First-principles data

1. AgBi₅Te₈ (F4̄3m, #216): r2SCAN+rVV10 specific heat cv at 298 K 0.158 J/(g K)
2. ordered Mg₀.₇₅Hg₀.₂₅O (Cmmm, #65): DFT (r2SCAN) vibrational contribution to the free energy at 50 K 57 meV atom⁻¹, vibrational contribution to the free energy at 100 K 55 meV atom⁻¹, vibrational contribution to the free energy at 200 K 46 meV atom⁻¹, vibrational contribution to the free energy at 298 K 28 meV atom⁻¹, vibrational contribution to the free energy at 600 K -64 meV atom⁻¹, vibrational contribution to the free energy at 1000 K -244 meV atom⁻¹
3. copper niobate (P1̄, #2): DFT (r2SCAN) net magnetization 0.00 μB per atom
4. CuGaTeS (Cc): DFT (r2SCAN) electron–LO-phonon coupling constant αe 0.152, polaron binding energy E_pol (electron) 5.0 meV, electron polaron effective mass 0.13 m_0, Fröhlich coupling constant α for holes 0.283, Eb (hole polaron) 9.5 meV, average ħω_LO 33 meV
5. CrB-type strontium monosilicide (Cmcm, #63), electron carriers: r2SCAN with spin–orbit coupling (remark: The undoped crystal's own electrons and holes change the coefficient by 10 μV/K or more up to 10²¹ per cm³ at 300 K, up to 10²¹ at 600 K and up to 10²¹ at 900 K, and the second set's often at heavier doping and lower temperature too. Those values, of which some even have their sign reversed, hang on the overlap, and on giving electrons and holes the same relaxation time. r2SCAN can close a real gap) maximum power factor divided by relaxation time at 300 K 0.0096 ×10¹⁰ W/(m K² s), maximum power factor divided by relaxation time at 600 K 1.1 ×10¹⁰ W/(m K² s), maximum power factor divided by relaxation time at 900 K 4.7 ×10¹⁰ W/(m K² s)
6. Cu₂LaO₂S₂Y (P4mm, #99), electron carriers: r2SCAN with spin–orbit coupling maximum power factor divided by relaxation time at 300 K 6.6 ×10¹⁰ W/(m K² s), maximum power factor divided by relaxation time at 600 K 18 ×10¹⁰ W/(m K² s), maximum power factor divided by relaxation time at 900 K 32 ×10¹⁰ W/(m K² s)
7. CdTe₃Zn₂ (Cc, #9): r2SCAN and r2SCAN+rVV10 (remark: signs depend on the cell's orientation) EO coefficient r33 -4.84 pm/V, EO coefficient r11 3.46 pm/V, EO coefficient r62 -3.45 pm/V, EO coefficient r21 -3.45 pm/V, EO coefficient r23 2.48 pm/V, EO coefficient r42 2.45 pm/V
8. Ca₃Pd (Pnma, #62): DFT (r2SCAN) upper limit of the phonon spectrum 209 1/cm, mean vibrational frequency 120 1/cm, θD (from mean phonon frequency) 230 K, max. phononic bandgap width 0 1/cm, zero-point energy 22.3 meV atom⁻¹, specific heat cv at 298 K 0.426 J/(g K)
9. InPSSe₃ (P1, #1): r2SCAN with spin–orbit coupling undoped thermopower S at 900 K with relaxation time inversely proportional to the DOS -526 uV/K
10. CdCo₂F₈Zn (Cmmm, #65): r2SCAN+U (remark: without LO-TO splitting) top zone-centre optical mode 509 1/cm
11. HgSSeZn (R3m, #160): r2SCAN and r2SCAN+rVV10 static relative permittivity 14.2
12. Cu₂Na₂O₁₁Si₄ (P1̄, #2), at 600 K: DFT (r2SCAN) ω at 50% κph accumulation 74 1/cm, ω at 90% κph accumulation 458 1/cm
13. sodium thiocarbonate (C2/c, #15), p-type carriers: r2SCAN with spin–orbit coupling S (600 K, doping 1e+18 cm⁻³) 715 uV/K, S (600 K, doping 1e+19 cm⁻³) 517 uV/K, S (600 K, doping 1e+20 cm⁻³) 319 uV/K, S (600 K, doping 1e+21 cm⁻³) 123 uV/K
14. Au3NbTe2Se2 (Cmm2), electrons: r2SCAN with spin–orbit coupling (remark: The undoped crystal's own electrons and holes change the coefficient by 10 μV/K or more up to 10¹⁸ per cm³ at 900 K, and the second set's often at heavier doping and lower temperature too. Those values hang on the gap, and on giving electrons and holes the same relaxation time. r2SCAN usually makes a gap too narrow. HSE06 gives these bands a gap of 1.46 eV) S (600 K, doping 1e+18 cm⁻³) -643 uV/K, S (600 K, doping 1e+19 cm⁻³) -448 uV/K, S (600 K, doping 1e+20 cm⁻³) -273 uV/K, S (600 K, doping 1e+21 cm⁻³) -135 uV/K
15. monoclinic copper germanium sulfide (Cc, #9): r2SCAN with spin–orbit coupling (remark: The undoped crystal's own electrons and holes change the coefficient by 10 μV/K or more up to 10¹⁹ per cm³ at 600 K and up to 10¹⁹ at 900 K, and the second set's often at heavier doping and lower temperature too. Those values, of which some even have their sign reversed, hang on the gap, and on giving electrons and holes the same relaxation time. r2SCAN usually makes a gap too narrow. HSE06 gives these bands a gap of 1.20 eV) ratio of electrical conductivity to relaxation time at 300 K without doping 0.00046 ×10¹⁸ per Ω m s, ratio of electrical conductivity to relaxation time at 600 K without doping 0.080 ×10¹⁸ per Ω m s, ratio of electrical conductivity to relaxation time at 900 K without doping 0.55 ×10¹⁸ per Ω m s
16. CuO₆PtW (Pc, #7), at 600 K: DFT (r2SCAN) phonon thermal conductivity 4.0 W m-1 K-1, isotope-pure lattice thermal conductivity (LTC) 4.0 W m-1 K-1, κph with boundary scattering for 100 nm grains 3.1 W m-1 K-1, lattice component of thermal diffusivity 1.1 mm²/s, volumetric heat capacity at constant volume 3.49 MJ/(m³ K), heat-capacity-weighted mean anharmonic linewidth relative to frequency (%) 3.2
17. MgSnTe₂ (R3̄m, #166): r2SCAN with spin–orbit coupling (remark: The undoped crystal's own electrons and holes change the coefficient by 10 μV/K or more up to 10¹⁹ per cm³ at 300 K, up to 10²⁰ at 600 K and up to 10²⁰ at 900 K, and the second set's often at heavier doping and lower temperature too. Those values, of which some even have their sign reversed, hang on the overlap, and on giving electrons and holes the same relaxation time. r2SCAN can close a real gap. HSE06 gives these bands no gap) intrinsic a-axis conductivity per unit relaxation time (σa/τ) at T = 300 K 5.1 ×10¹⁸ per Ω m s, intrinsic a-axis conductivity per unit relaxation time (σa/τ) at T = 600 K 7.8 ×10¹⁸ per Ω m s, intrinsic a-axis conductivity per unit relaxation time (σa/τ) at T = 900 K 12 ×10¹⁸ per Ω m s, undoped electrical conductivity over relaxation time along the c axis at 300 K 6.1 ×10¹⁸ per Ω m s, undoped electrical conductivity over relaxation time along the c axis at 600 K 9.3 ×10¹⁸ per Ω m s, undoped electrical conductivity over relaxation time along the c axis at 900 K 14 ×10¹⁸ per Ω m s
18. Mn₃O₈Zn₂ (P6₃mc, #186): r2SCAN+U and HSE06 largest thickness-shear coupling k² 0.0 %, largest effective transverse piezoelectric coefficient of a clamped film 0.19 C/m², highest piezoelectric harvester figure of merit 0.44 GPa
19. AgSbTeO6 (P-31c), electrons: HSE06 with spin–orbit coupling S (600 K, doping 1e+18 cm⁻³) -451 uV/K, S (600 K, doping 1e+19 cm⁻³) -257 uV/K, S (600 K, doping 1e+20 cm⁻³) -96 uV/K
20. As₂Ba₂Zn (Ibam, #72): r2SCAN with spin–orbit coupling (remark: The undoped crystal's own electrons and holes change the coefficient by 10 μV/K or more up to 10¹⁹ per cm³ at 900 K, and the second set's often at heavier doping and lower temperature too. Those values hang on the gap, and on giving electrons and holes the same relaxation time. r2SCAN usually makes a gap too narrow. HSE06 gives these bands a gap of 1.11 eV) intrinsic carrier density at 600 K 2.7e+16 cm⁻³, intrinsic carrier density at 900 K 9.5e+17 cm⁻³
21. ordered In₀.₂₅Al₀.₇₅Sb (P4̄3m, #215): r2SCAN+rVV10 In-projected mean phonon frequency 121 1/cm, Al-projected mean phonon frequency 273 1/cm, Sb-projected mean phonon frequency 122 1/cm
22. BaO₆TeTi (P312, #149): DFT (r2SCAN) (remark: signs depend on the cell's orientation) r22 (ionic) -3.21 pm/V, r41 (ionic) 0.81 pm/V
23. CdClK₄O₁₅V₅ (P4, #75): DFT (r2SCAN) clamped-ion dielectric permittivity ε(∞) 3.31, ionic permittivity 11.7, index of refraction 1.82, birefringence magnitude 0.221, reflectivity below the band gap 0.085, electronic polarisability 45.8 Å³ per formula unit
24. alpha-titanium nitride iodide: r2SCAN with spin–orbit coupling (remark: The undoped crystal's own electrons and holes change the coefficient by 10 μV/K or more up to 10¹⁹ per cm³ at 300 K, up to 10²⁰ at 600 K and up to 10²⁰ at 900 K, and the second set's often at heavier doping and lower temperature too. Those values, of which some even have their sign reversed, hang on the gap, and on giving electrons and holes the same relaxation time. r2SCAN usually makes a gap too narrow. HSE06 gives these bands a gap of 0.47 eV) intrinsic carrier density at 300 K 5e+18 cm⁻³, intrinsic carrier density at 600 K 1.8e+19 cm⁻³, intrinsic carrier density at 900 K 4.3e+19 cm⁻³